Relaxed structures from a DFT study of CH3 adsorbed on Ru/Si-terminated CsCl-type RuSi(110) precovered with 3.1 PF3 per nm²

They can include metastable forms and reference structures, such as a clean host or a free molecule. Learned potentials proposed many of the starting structures, and made any amorphous part.

A slab (CF9H3P3Ru32Si32), relaxed in rev-vdW-DF2 with the first 32 atoms held:
80
Lattice="10.1525 0 0 -3.3842 9.5719 0 0 0 22.5" pbc="T T F"
Ru 0.846 1.196 6
Si 3.384 1.196 6
Ru 5.922 1.196 6
Si 8.46 1.196 6
Si 0 3.59 6
Ru 2.538 3.59 6
Si 5.076 3.59 6
Ru 7.614 3.59 6
Ru -0.846 5.982 6
Si 1.692 5.982 6
Ru 4.23 5.982 6
Si 6.768 5.982 6
Si -1.692 8.375 6
Ru 0.846 8.375 6
Si 3.384 8.375 6
Ru 5.922 8.375 6
Si 0 0 8.072
Ru 2.538 0 8.072
Si 5.076 0 8.072
Ru 7.614 0 8.072
Ru -0.846 2.393 8.072
Si 1.692 2.393 8.072
Ru 4.23 2.393 8.072
Si 6.768 2.393 8.072
Si -1.692 4.786 8.072
Ru 0.846 4.786 8.072
Si 3.384 4.786 8.072
Ru 5.922 4.786 8.072
Ru -2.538 7.179 8.072
Si 0 7.179 8.072
Ru 2.538 7.179 8.072
Si 5.076 7.179 8.072
Ru 0.789 1.237 10.137
Ru 5.869 1.236 10.134
Ru 2.59 3.549 10.135
Ru 7.672 3.549 10.138
Ru -0.902 6.018 10.136
Ru 4.195 6.007 10.102
Ru 5.977 8.339 10.134
Ru 0.882 8.35 10.103
Si 3.372 1.173 10.166
Si 8.445 1.174 10.165
Si 0.017 3.613 10.169
Si 5.087 3.611 10.166
Si 1.686 5.974 10.193
Si 6.75 5.963 10.167
Si -1.675 8.393 10.165
Si 3.39 8.384 10.194
Ru 7.62 0.009 12.1
Ru 0.841 4.781 12.105
Ru 5.916 4.783 12.095
Ru -0.847 9.566 12.094
Si 0 0.003 12.223
Si 1.696 2.4 12.226
Si 6.77 2.396 12.223
Si -1.689 4.792 12.226
Si 3.388 4.809 12.238
Si 0.022 7.191 12.236
Ru 2.546 7.187 12.243
Si 5.063 7.17 12.242
Si 1.688 9.553 12.242
Ru 4.228 2.385 12.341
Ru 7.609 7.181 12.342
Ru 9.306 2.389 12.351
C 2.642 7.194 14.449
P 4.204 2.375 14.559
P 9.276 2.363 14.569
P -2.522 7.157 14.56
H 3.352 6.437 14.806
H 1.646 6.967 14.847
H 2.966 8.182 14.798
F 3.528 1.167 15.318
F 8.507 1.204 15.314
F 3.492 3.543 15.35
F 6.647 6.192 15.332
F -1.201 6.773 15.337
F 0.478 2.269 15.375
F 5.565 2.39 15.363
F 8.65 3.576 15.365
F -2.85 8.477 15.364

A slab (CF9H3P3Ru32Si32), relaxed in rev-vdW-DF2 with the first 32 atoms held:
80
Lattice="10.1525 0 0 -3.3842 9.5719 0 0 0 22.5" pbc="T T F"
Ru 0.846 1.196 6
Si 3.384 1.196 6
Ru 5.922 1.196 6
Si 8.46 1.196 6
Si 0 3.59 6
Ru 2.538 3.59 6
Si 5.076 3.59 6
Ru 7.614 3.59 6
Ru -0.846 5.982 6
Si 1.692 5.982 6
Ru 4.23 5.982 6
Si 6.768 5.982 6
Si -1.692 8.375 6
Ru 0.846 8.375 6
Si 3.384 8.375 6
Ru 5.922 8.375 6
Si 0 0 8.072
Ru 2.538 0 8.072
Si 5.076 0 8.072
Ru 7.614 0 8.072
Ru -0.846 2.393 8.072
Si 1.692 2.393 8.072
Ru 4.23 2.393 8.072
Si 6.768 2.393 8.072
Si -1.692 4.786 8.072
Ru 0.846 4.786 8.072
Si 3.384 4.786 8.072
Ru 5.922 4.786 8.072
Ru -2.538 7.179 8.072
Si 0 7.179 8.072
Ru 2.538 7.179 8.072
Si 5.076 7.179 8.072
Ru 0.776 1.241 10.115
Si 3.396 1.204 10.137
Ru 5.924 1.206 10.09
Ru 2.545 3.59 10.088
Ru -0.864 5.999 10.13
Ru 0.914 8.336 10.106
Ru 5.936 8.36 10.106
Si 8.44 1.17 10.155
Si 0.012 3.609 10.153
Si 5.066 3.574 10.181
Ru 7.61 3.593 10.175
Si 1.665 5.965 10.167
Ru 4.24 5.981 10.185
Si 6.788 6.014 10.202
Si -1.674 8.374 10.158
Si 3.389 8.389 10.158
Ru 2.563 0.035 12.033
Ru 4.226 2.389 12.12
Ru 0.83 4.76 12.112
Ru 4.205 9.553 12.107
Si 0.008 0.02 12.188
Si 5.043 0.01 12.248
Si 6.751 2.358 12.204
Si 3.354 4.755 12.195
Si 8.457 4.772 12.186
Si 5.095 7.186 12.227
Ru -2.554 7.27 12.175
Si 1.722 2.386 12.255
Ru 9.305 2.362 12.322
Ru 2.509 7.17 12.342
Ru 5.94 4.784 12.351
Si -0.001 7.183 12.529
C -0.945 7.204 14.237
H -2.079 7.256 14.213
P -0.728 2.269 14.523
P 5.83 4.628 14.545
P 2.586 7.274 14.54
H -0.725 6.284 14.8
H -0.655 8.099 14.805
F 0.59 1.744 15.227
F 8.416 1.354 15.322
F 6.426 3.363 15.287
F 4.427 4.597 15.278
F 3.966 7.4 15.305
F 1.865 8.466 15.296
F -0.878 3.588 15.387
F 1.965 6.102 15.401
F 6.513 5.727 15.456

A slab (CF9H3P3Ru32Si32), relaxed in rev-vdW-DF2 with the first 32 atoms held:
80
Lattice="10.1525 0 0 -3.3842 9.5719 0 0 0 22.5" pbc="T T F"
Ru 0.846 1.196 6
Si 3.384 1.196 6
Ru 5.922 1.196 6
Si 8.46 1.196 6
Si 0 3.59 6
Ru 2.538 3.59 6
Si 5.076 3.59 6
Ru 7.614 3.59 6
Ru -0.846 5.982 6
Si 1.692 5.982 6
Ru 4.23 5.982 6
Si 6.768 5.982 6
Si -1.692 8.375 6
Ru 0.846 8.375 6
Si 3.384 8.375 6
Ru 5.922 8.375 6
Si 0 0 8.072
Ru 2.538 0 8.072
Si 5.076 0 8.072
Ru 7.614 0 8.072
Ru -0.846 2.393 8.072
Si 1.692 2.393 8.072
Ru 4.23 2.393 8.072
Si 6.768 2.393 8.072
Si -1.692 4.786 8.072
Ru 0.846 4.786 8.072
Si 3.384 4.786 8.072
Ru 5.922 4.786 8.072
Ru -2.538 7.179 8.072
Si 0 7.179 8.072
Ru 2.538 7.179 8.072
Si 5.076 7.179 8.072
Ru 0.821 1.207 10.098
Ru 5.857 1.235 10.146
Ru 2.601 3.561 10.11
Ru 7.631 3.571 10.095
Ru -0.895 6.016 10.119
Si 1.684 5.963 10.146
Ru 4.171 6.033 10.148
Ru 0.904 8.336 10.141
Ru 5.979 8.322 10.138
Si 3.352 1.18 10.171
Si 8.465 1.206 10.189
Si 0.023 3.582 10.159
Si 5.083 3.604 10.161
Si 6.751 5.951 10.161
Si -1.681 8.393 10.154
Si 3.402 8.406 10.181
Ru 7.642 0.012 12.103
Ru 0.87 4.791 12.063
Ru 5.896 4.771 12.099
Ru -0.883 9.561 12.101
Si 5.085 0.015 12.217
Ru -0.857 2.482 12.155
Si 3.368 4.785 12.21
Si 8.444 4.784 12.203
Si 0.006 7.173 12.216
Si 5.082 7.199 12.226
Si 6.753 9.562 12.209
Si 6.794 2.398 12.251
Ru -2.505 7.126 12.329
Ru 4.187 2.381 12.36
Ru 2.512 7.189 12.367
Si 1.677 2.368 12.563
H -0.396 2.463 14.24
C 0.735 2.448 14.274
P 7.581 7.161 14.539
P 4.324 2.355 14.562
P 2.533 7.123 14.577
H 0.977 1.539 14.845
H 1.013 3.352 14.836
F 5.713 2.211 15.301
F 6.923 5.948 15.308
F 1.695 6.005 15.322
F 6.844 8.323 15.321
F 3.554 1.234 15.372
F 3.792 3.596 15.39
F 3.889 6.912 15.363
F -1.219 7.211 15.36
F 2.01 8.358 15.411

A slab (CF9H3P3Ru32Si32), relaxed in rev-vdW-DF2 with the first 32 atoms held:
80
Lattice="10.1525 0 0 -3.3842 9.5719 0 0 0 22.5" pbc="T T F"
Ru 0.846 1.196 6
Si 3.384 1.196 6
Ru 5.922 1.196 6
Si 8.46 1.196 6
Si 0 3.59 6
Ru 2.538 3.59 6
Si 5.076 3.59 6
Ru 7.614 3.59 6
Ru -0.846 5.982 6
Si 1.692 5.982 6
Ru 4.23 5.982 6
Si 6.768 5.982 6
Si -1.692 8.375 6
Ru 0.846 8.375 6
Si 3.384 8.375 6
Ru 5.922 8.375 6
Si 0 0 8.072
Ru 2.538 0 8.072
Si 5.076 0 8.072
Ru 7.614 0 8.072
Ru -0.846 2.393 8.072
Si 1.692 2.393 8.072
Ru 4.23 2.393 8.072
Si 6.768 2.393 8.072
Si -1.692 4.786 8.072
Ru 0.846 4.786 8.072
Si 3.384 4.786 8.072
Ru 5.922 4.786 8.072
Ru -2.538 7.179 8.072
Si 0 7.179 8.072
Ru 2.538 7.179 8.072
Si 5.076 7.179 8.072
Ru 0.913 1.154 10.131
Ru 5.926 1.193 10.086
Ru 2.482 3.628 10.15
Ru 7.551 3.639 10.13
Ru 4.243 5.963 10.143
Ru 0.823 8.381 10.144
Ru 5.918 8.378 10.085
Si 3.407 1.211 10.162
Si 8.463 1.2 10.151
Si -0.016 3.566 10.167
Si 5.058 3.568 10.165
Ru -0.791 5.941 10.15
Si 1.697 5.989 10.216
Si 6.774 6.009 10.162
Si -1.707 8.351 10.165
Si 3.397 8.395 10.196
Ru 7.646 0.042 12.111
Ru 4.236 2.387 12.11
Ru 9.29 2.372 12.075
Ru 7.608 7.181 12.109
Si 5.102 0.014 12.21
Si 1.678 2.382 12.205
Si 3.382 4.804 12.224
Si 8.455 4.769 12.204
Si 0.019 7.184 12.224
Ru 2.569 7.222 12.22
Si 5.081 7.208 12.207
Si 10.14 0.009 12.289
Si 6.78 2.383 12.289
Ru 5.901 4.798 12.327
Ru -0.832 9.558 12.327
Ru 0.833 4.762 12.369
C 2.73 7.406 14.403
P 2.512 0.014 14.537
P 5.956 4.775 14.536
P 0.689 4.582 14.585
H 3.332 8.281 14.683
H 3.203 6.51 14.819
H 1.729 7.523 14.832
F -0.144 3.393 15.197
F 1.695 1.129 15.3
F 4.912 3.894 15.327
F 7.25 4.279 15.293
F 5.763 6.119 15.344
F -1.453 8.341 15.313
F 3.857 0.169 15.352
F 0.038 5.744 15.436
F 1.992 4.384 15.455

A slab (F9P3Ru32Si32), relaxed in rev-vdW-DF2 with the first 32 atoms held:
76
Lattice="10.1525 0 0 -3.3842 9.5719 0 0 0 22.5" pbc="T T F"
Ru 0.846 1.196 6
Si 3.384 1.196 6
Ru 5.922 1.196 6
Si 8.46 1.196 6
Si 0 3.59 6
Ru 2.538 3.59 6
Si 5.076 3.59 6
Ru 7.614 3.59 6
Ru -0.846 5.982 6
Si 1.692 5.982 6
Ru 4.23 5.982 6
Si 6.768 5.982 6
Si -1.692 8.375 6
Ru 0.846 8.375 6
Si 3.384 8.375 6
Ru 5.922 8.375 6
Si 0 0 8.072
Ru 2.538 0 8.072
Si 5.076 0 8.072
Ru 7.614 0 8.072
Ru -0.846 2.393 8.072
Si 1.692 2.393 8.072
Ru 4.23 2.393 8.072
Si 6.768 2.393 8.072
Si -1.692 4.786 8.072
Ru 0.846 4.786 8.072
Si 3.384 4.786 8.072
Ru 5.922 4.786 8.072
Ru -2.538 7.179 8.072
Si 0 7.179 8.072
Ru 2.538 7.179 8.072
Si 5.076 7.179 8.072
Ru 0.904 1.162 10.132
Ru 5.928 1.192 10.089
Ru 2.481 3.63 10.148
Ru 7.562 3.633 10.132
Ru -0.789 5.942 10.148
Ru 4.281 5.939 10.132
Ru 0.787 8.409 10.132
Ru 5.916 8.379 10.089
Si 3.402 1.214 10.165
Si 8.458 1.193 10.165
Si -0.017 3.565 10.174
Si 5.063 3.565 10.166
Si 1.71 6.007 10.177
Si 6.779 6.005 10.165
Si -1.711 8.355 10.167
Si 3.387 8.38 10.167
Ru 7.616 0.002 12.126
Ru 4.231 2.384 12.108
Ru 9.288 2.369 12.092
Ru 2.555 7.204 12.095
Ru 7.607 7.176 12.108
Si 1.674 2.387 12.214
Si 3.389 4.814 12.215
Si 8.46 4.767 12.214
Si 0.024 7.193 12.215
Si 5.107 0.006 12.268
Si 10.127 0 12.272
Si 6.777 2.368 12.271
Ru 5.918 4.78 12.333
Si 5.072 7.209 12.269
Ru -0.852 9.568 12.333
Ru 0.846 4.784 12.363
P 5.896 4.75 14.55
P 0.831 4.77 14.581
P -0.866 9.536 14.55
F 5.221 3.528 15.29
F 0.045 3.636 15.342
F -1.81 8.511 15.294
F 2.098 1.259 15.353
F 2.192 4.655 15.376
F 7.258 4.755 15.352
F 5.184 5.903 15.357
F 0.239 6.005 15.371
F 0.456 9.223 15.353
